the reaction Ir(cod)(Cp)* → Ir(cyclo[CCH2CH2CHCHCH2CH2CH])(Cp)* + H* on Ir(211) precovered with 7.7 CO per nm², 1.82 nm² cell, cod: 1,5-cyclooctadiene by rev-vdW-DF2 (remark: this method missed its lab check on clean surfaces' barriers) -> forward activation barrier from the adsorbed reactant 0.72 eV
monoclinic HfO2 (No. 14), (Ca_{Hf} + Si_{Hf}) complex, charge -1, spin 1/2, about C1 symmetry, nucleus: O with 1 O at 2.10 Å and 3 Hf at 2.10 to 2.15 Å, 2.1 Å from the atom with the most spin by HSE06 (remark: this charge is never the stable one) -> isotropic hyperfine interaction with the oxygen-17 nucleus -78.8 MHz, anisotropic part b of the ¹⁷O hyperfine interaction (A∥ = a_iso + 2b) -78.1 MHz, ¹⁷O quadrupole coupling constant -6.47 MHz, asymmetry parameter of the electric-field-gradient (EFG) tensor 0.22, net unpaired spin inside the atomic Voronoi polyhedron 0.472 electrons, local s-channel spin population (PAW-sphere projection) 0.013 electrons
amorphous Ga-Zn-O with Ga:Zn = 5:1, O atom (bonded to 3 Ga at 1.82 to 2.11 Å), defect-free, quenched sample 5 by r²SCAN with semicore states (remark: such values missed their lab check; a learned potential made the glass) -> C_Q (e²qQ/h) of ¹⁷O 3.47 MHz
gas-phase oxidative addition Cu(hfac) + H2O → CuH(hfac)(OH), hfac: hexafluoroacetylacetonate by ωB97X-D3(BJ) (remark: a species has a lower, rearranged form) -> Cu Hirshfeld charge (product) 0.60 e